First-principles data

compound & system & functional & remark & lowest principal static permittivity & middle principal static permittivity & highest principal static permittivity \\
\hline
rutile TiO2 with 1 Ce for Ti in 8 formula units & stress-free, space group Cm, the ideal rutile cell's axes a ≤ b, single domain at 0 K and fixed strain & r²SCAN+rVV10 with PBEsol's Born charges and ε∞ & this method missed its lab check; functionals disagree on how polar it is; the cell is polar, so this may be a frozen ferroelectric's response; its symmetry isn't settled; undoped rutile TiO2 comes out much too soft & 67.1 & 128 & 198 \\